{"formula": "a free-standing (-111) film of 3 cation layers cut from monoclinic (P21/c) ZrO2", "case": "bare", "xc": "r²SCAN+rVV10", "remark": "not checked against measurements", "mean surface M–(μ_2-O) bond distance [Å]": 1.98, "mean net Bader charge of surface O coordinated to 2 metal atoms [e]": -1.21, "mean surface M–(μ_3-O) bond distance [Å]": 2.15, "mean net Bader charge of surface O coordinated to 3 metal atoms [e]": -1.34, "mean surface M–(μ_4-O) bond distance [Å]": 2.20, "mean net Bader charge of surface O coordinated to 4 metal atoms [e]": -1.36}
{"formula": "freestanding (001)-oriented Hf0.5Zr0.5O2 thin film 6 cation layers thick, cut from the ferroelectric orthorhombic Pca2_1 phase", "case": "polar axis along c, alternating Hf and Zr planes, 1 OH⁻ adsorbed on the positive surface and 1 H⁺ on the negative surface per 26 Å² cell", "xc": "r²SCAN+rVV10", "remark": "not checked against measurements", "mean cation–O bond length for 2-coordinate O on the positively polarized surface [Å]": 2.00, "mean net Bader charge of O coordinated to 2 metal atoms at the positive polar face [e]": -1.29, "mean cation–O bond length for 4-coordinate O on the positively polarized surface [Å]": 2.21, "mean net Bader charge of O coordinated to 4 metal atoms at the positive polar face [e]": -1.36, "⟨d(M–OH)⟩ for μ_2-OH on the P+ face [Å]": 2.24, "average net Bader charge of 2-fold cation-coordinated OH at the positive polar surface [e]": -0.71}